DFT results

compound & space group & system & functional & remark & result \\
\hline
MnP-type NiSi & Pnma & - & TPSS & - & density of states within about 0.2 eV of the Fermi level 0.256 states/eV per atom \\
Sn$_2$Cd$_2$SeTe$_3$ & Pmm2 & -1.2% uniaxial strain along [001] & rev-vdW-DF2 & - & density of states within about 0.2 eV of the Fermi level 0.218 states/eV per atom; energy relative to the unstrained cell 0.764 meV/atom; uniaxial stress, positive in tension -0.660 GPa \\
NbPt$_2$Se$_6$ & P$\bar{3}$m1 & +5.4% shear strain between [1-100] and [0001] & GFN1-xTB (tight binding) & - & density of states within about 0.2 eV of the Fermi level 0.979 states/eV per atom; energy relative to the unstrained cell -14.79 meV/atom; shear stress 0.637 GPa \\
InGaNAs & Pm & +1% uniaxial strain along [010] & DFT (PBE) & - & density of states within about 0.2 eV of the Fermi level 0.096 states/eV per atom \\
Ti₂AgN₂ & P4mm & at 10 GPa & DFT (PBE) & - & density of states within about 0.2 eV of the Fermi level 0.437 states/eV per atom \\
V$_6$PN$_2$ & P312 & - & DFT (PBE) & - & density of states within about 0.2 eV of the Fermi level 0.658 states/eV per atom \\
TiMoS2Se2 & P3m1 & +4.5% biaxial strain in the (0001) plane, other dimensions held & DFT-LDA & doubtful & density of states within about 0.2 eV of the Fermi level 0.276 states/eV per atom \\
LaNiZn$_2$ & Cmmm & - & DFT (PBE) & - & density of states within about 0.2 eV of the Fermi level 0.656 states/eV per atom \\
EuAl2Si2 & P-3m1 & +0.5% uniaxial strain along [0001] & r2SCAN meta-GGA & doubtful & density of states within about 0.2 eV of the Fermi level 0.522 states/eV per atom; spin polarisation near the Fermi level 78.01 % \\
Fe$_7$Co & Im$\bar{3}$m & - & AM05 & - & density of states within about 0.2 eV of the Fermi level 0.736 states/eV per atom; spin polarisation near the Fermi level 29.36 %; largest spin moment on one atom 2.448 μB \\
HfMo$_2$CN$_2$ & P3m1 & - & r2SCAN meta-GGA & - & density of states within about 0.2 eV of the Fermi level 0.485 states/eV per atom \\
TaW2B6 & P6/mmm & - & DFT-LDA & - & density of states within about 0.2 eV of the Fermi level 0.455 states/eV per atom \\
PbGe$_5$ & P3m1 & - & DFT-LDA & - & density of states within about 0.2 eV of the Fermi level 0.139 states/eV per atom \\
MoNbAg₂Al₄ & Pmm2 & -1.6% biaxial strain in the (100) plane & DFT (PBEsol) & - & density of states within about 0.2 eV of the Fermi level 0.608 states/eV per atom; energy relative to the unstrained cell 3.801 meV/atom; mean in-plane stress, positive in tension -2.344 GPa \\
1T-PdTe$_2$ & - & at 6 GPa & PBEsol+SOC & - & density of states within about 0.2 eV of the Fermi level 0.475 states/eV per atom; mean Fermi velocity 6.600 10⁵ m/s \\
TaW6Mo & P2/m & +2% biaxial strain in the (001) plane & r2SCAN meta-GGA & - & density of states within about 0.2 eV of the Fermi level 0.382 states/eV per atom \\
VCrS4 & P-6m2 & on the lattice of MoCrS4 & optB86b-vdW & - & density of states within about 0.2 eV of the Fermi level 0.305 states/eV per atom; spin polarisation near the Fermi level -28.60 %; largest spin moment on one atom 0.733 μB \\
ZrWC$_2$ & P$\bar{6}$m2 & +1% biaxial strain in the (0001) plane & revPBE & - & density of states within about 0.2 eV of the Fermi level 0.664 states/eV per atom; mean Fermi velocity 2.903 10⁵ m/s; energy relative to the unstrained cell 3.887 meV/atom; mean in-plane stress, positive in tension 5.488 GPa \\
Ga$_3$InN$_4$ & I4/mmm & - & DFT (PBE) & doubtful & density of states within about 0.2 eV of the Fermi level 0.028 states/eV per atom \\
Mo$_2$SeTe$_3$ & - & atomically thin sheet, +3% biaxial strain in its plane & optB86b-vdW & - & density of states within about 0.2 eV of the Fermi level 0.314 states/eV per atom \\
CoPdSbAs & Pmm2 & - & LAK & - & density of states within about 0.2 eV of the Fermi level 0.533 states/eV per atom \\
Mo3FeN4 & P2/m & - & DFT (PBEsol) & - & density of states within about 0.2 eV of the Fermi level 0.604 states/eV per atom; spin polarisation near the Fermi level 2.78 %; largest spin moment on one atom 2.544 μB \\
NbWCr$_2$N$_2$ & P4mm & - & r2SCAN meta-GGA & doubtful: the average over energy may be far from the value at the Fermi level itself, and can even change the other way & density of states within about 0.2 eV of the Fermi level 0.376 states/eV per atom \\
TaW & R$\bar{3}$m & - & vdW-DF2 & - & density of states within about 0.2 eV of the Fermi level 1.141 states/eV per atom; mean Fermi velocity 4.964 10⁵ m/s \\